Formula, Space group, System, Functional, Remark, Result, measured
trigonal Sr9In3O2, No. 164, "neutral V_In (site 1 of 2), 28-atom host supercell", r²SCAN+SOC, -, density of states N(E) averaged over approximately EF ± 0.4 eV 0.672 states/eV per atom, -
orthorhombic HgSnSe, No. 67, -, HSE06, -, density of states N(E) averaged over approximately EF ± 0.4 eV 0.124 states/eV per atom, -
Sc5Ni2Bi, I4/mcm, -, r2SCAN, -, density of states N(E) averaged over approximately EF ± 0.4 eV 0.999 states/eV per atom, -
tetragonal Nb4VGa3, No. 140, -, BEEF-vdW, -, density of states N(E) averaged over approximately EF ± 0.4 eV 0.727 states/eV per atom, -
tetragonal MgWPt2, No. 123, -, r²SCAN-L, -, density of states N(E) averaged over approximately EF ± 0.4 eV 0.504 states/eV per atom, -
cubic V6IrNi, No. 200, "Mn_Ir, sublattice concentration 1/4", r2SCAN, -, density of states N(E) averaged over approximately EF ± 0.4 eV 0.915 states/eV per atom, -
orthorhombic Ca2RhPt3Si4, No. 21, "As_Si (site 3 of 3), sublattice concentration 1/12", PBEsol, -, density of states N(E) averaged over approximately EF ± 0.4 eV 0.397 states/eV per atom, -
CuMn2Sn2, P2/c, "Bi substituting for Sn (6-fold site), 1 in 12", r²SCAN+rVV10, -, density of states N(E) averaged over approximately EF ± 0.4 eV 0.523 states/eV per atom; spin polarisation near the Fermi level -27.55 %; total spin moment ms of the cell 39.42 Bohr magnetons; maximum site-projected spin moment 3.660 Bohr magnetons, -
monoclinic SrMg11Pt, No. 12, "La_Sr, sublattice concentration 1/4", LDA, -, density of states N(E) averaged over approximately EF ± 0.4 eV 0.505 states/eV per atom, -
L12 FePd3, -, -, MS-PBEl, -, density of states N(E) averaged over approximately EF ± 0.4 eV 0.819 states/eV per atom; spin polarisation near the Fermi level -40.56 %; maximum site-projected spin moment 3.464 Bohr magnetons, "ordered moment = 3.1 μB (Cu3Au type, for Fe, atomically ordered, neutron diffraction)"
monoclinic CaNi4Au8, No. 12, -, r²SCAN+SOC, -, density of states N(E) averaged over approximately EF ± 0.4 eV 0.739 states/eV per atom, -
hexagonal Ni5Si3, No. 193, -, BEEF-vdW, -, density of states N(E) averaged over approximately EF ± 0.4 eV 0.370 states/eV per atom, -
tetragonal IrPt2Ni3Al6, No. 99, "neutral V_Ni (next to 8 Al), 48-atom host supercell", r²SCAN+rVV10, -, density of states N(E) averaged over approximately EF ± 0.4 eV 0.355 states/eV per atom, -
orthorhombic Ni4Pd3Al, No. 69, -, PBEsol, doubtful, density of states N(E) averaged over approximately EF ± 0.4 eV 1.204 states/eV per atom, -
W3Cr2N5, P-6m2, "Ti substituting for W (site 2 of 2), 1 in 12", r2SCAN, -, density of states N(E) averaged over approximately EF ± 0.4 eV 0.667 states/eV per atom, -
trigonal Rh2NiZn3, No. 164, -, r²SCAN+rVV10, -, density of states N(E) averaged over approximately EF ± 0.4 eV 0.462 states/eV per atom, -
D019 Ti3In, -, "Zr_In, dopant: Zr, 16.7%", BEEF-vdW, -, density of states N(E) averaged over approximately EF ± 0.4 eV 1.313 states/eV per atom, -
Co5Pt3Ni6, P3m1, -, r2SCAN, -, density of states N(E) averaged over approximately EF ± 0.4 eV 1.017 states/eV per atom; spin polarisation near the Fermi level -70.65 %; maximum site-projected spin moment 2.014 Bohr magnetons, -
rhombohedral Zr2Mo2C3, No. 160, "neutral V_Zr (6-fold site), 28-atom host supercell", OFR2, -, density of states N(E) averaged over approximately EF ± 0.4 eV 0.515 states/eV per atom, -
trigonal Nb2CSSe, No. 156, -, r²SCAN+SOC, -, density of states N(E) averaged over approximately EF ± 0.4 eV 0.263 states/eV per atom, -
cubic Ba2CoTaO6, No. 225, "Hf_Ta, sublattice concentration 1/4", PBEsol, -, density of states N(E) averaged over approximately EF ± 0.4 eV 0.413 states/eV per atom; spin polarisation near the Fermi level -21.65 %; total spin moment ms of the cell 0.984 Bohr magnetons; maximum site-projected spin moment 0.237 Bohr magnetons, -
tetragonal MnFeCu2Te4, No. 111, -, HSE06, not the ground state, density of states N(E) averaged over approximately EF ± 0.4 eV 0.232 states/eV per atom; spin polarisation near the Fermi level 91.39 %; maximum site-projected spin moment 4.134 Bohr magnetons, -
La6SnBi, P4/mmm, -, PBEsol, -, density of states N(E) averaged over approximately EF ± 0.4 eV 1.194 states/eV per atom, -
cubic RuIr3, No. 221, "Fe_Ir, sublattice concentration 1/24", HSEsol, -, density of states N(E) averaged over approximately EF ± 0.4 eV 0.649 states/eV per atom; spin polarisation near the Fermi level -1.88 %; maximum site-projected spin moment 3.599 Bohr magnetons, -